## clean Ge(001)-(2×1) surface, band of the twist of SiH2 bonded to C and Ge (mixed with the rock of CH3 bonded to Si; one mode per cell) at the reacting site after the step SiH3CH3(g) → SiH2CH3* + H* (at the two atoms of one dimer (bare Ge and bare Ge)), cell area 2.6 nm²
r2SCAN+rVV10 results
remark: the product may have lower forms
share of the named motion in the band: 73 %

## p(2×2)-O on Ir(111) at a quarter monolayer in fcc hollows, band of the skeletal bend at CH bonded to two C and Ru (mixed with the antisymmetric Ru-C stretch of CH bonded to two C and Ru; skeletal bend at C bonded to two C, Ir and Ru; the lower in wavenumber of 2 such; 4 modes per cell) at the reacting site after the step RuCp2 → C10H9Ru* + H* (RuCp2 dissociates at a C-H bond of a ring), cell area 1.0 nm²
r2SCAN+rVV10 results
remark: the product may have lower forms
share of the named motion in the band: 55 %

## SiO2 (amorphous, dried, strained and exposed Si sites, 1.4 free OH/nm²), band of the bend of OH bonded to Si (one mode per cell) at the reacting site before the step O-H* + SiMe3(NMe2) → O-SiMe3* + HNMe2, cell area 1.5 nm²
r2SCAN+rVV10 results
remark: one small patch, and a learned potential made the glass
share of the named motion in the band: 70 %

## hydroxylated m-HfO2(-111) with 2.3 terminal and 2.3 bridging OH groups per nm², band of the skeletal bend at S bonded to C and three O (the lower in wavenumber of 2 such; 2 modes per cell) at the reacting site after the step OH* + MeSO3H → O3SMe* + H2O, cell area 1.3 nm²
r2SCAN+rVV10 results
remark: the product may have lower forms
share of the named motion in the band: 63 %

## Si(100)-(2×1) with the dangling bond of each dimer atom saturated by H, band of the rock of CH2 bonded to two C (mixed with the rock of CH3 bonded to C; one mode per cell) at the reacting site after the step Si-H* + Ru(EtCp)(dmpd) → Si-Ru(EtCp)* + Hdmpd (dmpd = 2,4-dimethylpentadienyl), cell area 1.2 nm²
r2SCAN+rVV10 results
remark: the product may have lower forms
share of the named motion in the band: 47 %

## a-InGaZnO4 with 6.9 surface OH sites per nm², band of the rock of CH3 bonded to C (mixed with the twist of CH2 bonded to C and Zn; the higher in wavenumber of 2 such; one mode per cell) at the reacting site before the step O-H* + O-ZnEt* → (O)2Zn* + C2H6 (earlier: ZnEt2 binds at O-H and loses Et as C2H6), cell area 1.2 nm²
r2SCAN+rVV10 results
remark: one small patch, and a learned potential made the glass
share of the named motion in the band: 44 %

## β-Si3N4(0001) with 6.0 NH2 and 6.0 NH per nm², band of the rock of CH3 bonded to N (mixed with the antisymmetric deformation of CH3 bonded to N; the highest in wavenumber of 3 such; one mode per cell) at the reacting site after the step N-H* + Mo(NtBu)2(NMe2)2 → N-Mo(NtBu)2(NMe2)* + HNMe2, 1.5 nm² cell
r2SCAN+rVV10 results
remark: the product may have lower forms
share of the named motion in the band: 59 %

## hydroxylated α-Al2O3(1-102), with 4.1 terminal OH and 4.1 bridging OH per nm², band of the bend of OH bonded to three Al (mixed with the Al-O stretch of O bonded to three Al and Hf; the 4th highest in wavenumber of 4 such; one mode per cell) at the reacting site after the step O-H* + HfCl4 → O-HfCl3* + HCl, 1.2 nm² cell
r2SCAN+rVV10 results
remark: the product may have lower forms; less sure, as it couples to atoms that were held
share of the named motion in the band: 26 %